DFT results

According to r2SCAN + T-matrix, Ru on a lattice site (Ru_Si) in silicon (uncharged) (remark: not checked against measurements) has a lowest resonance frequency of phonon scattering from scattering phase shifts, sharp and broad resonances alike of 2.9 THz.

At the HSE06 (partly with r2SCAN force constants) + T-matrix level, a Bi-on-Zn substitution (Bi_Zn) in zinc oxide (in the q = +1 charge state) (remark: not checked against measurements; the defect's scattering is probably a little low; a charged defect's resonance can depend on the cell's size) shows a lowest resonance frequency of phonon scattering from scattering phase shifts, sharp and broad resonances alike of 1.4 THz.

At the PBEsol (partly with r2SCAN force constants) + T-matrix level, Sb on Ga's site in β-Ga2O3 [C2/m] (octahedral Ga site, neutral) (remark: not checked against measurements) shows a lowest resonance frequency of phonon scattering from scattering phase shifts, sharp and broad resonances alike of 1.6 THz.

At the PBEsol (partly with r2SCAN force constants) + T-matrix level, Na on C's site in C [Fd-3m] (neutral, 3 unpaired electrons) (remark: not checked against measurements; leaves out scattering by the defect's spin or reorientation; from a small supercell, whose images affect the defect strongly; rough, as a distortion around the defect is nearly unstable) shows a lowest resonance frequency of phonon scattering from scattering phase shifts, sharp and broad resonances alike of 3.4 THz.